First-principles data

- cubic indium monophosphide (space group F-43m, No. 216), carriers: electrons: PBEsol, with the gap widened to HSE06's electronic dielectric constant with a scissor shift to the HSE06 band gap 9.5, static dielectric constant ε_0 with a scissor correction to the HSE06 gap 12.5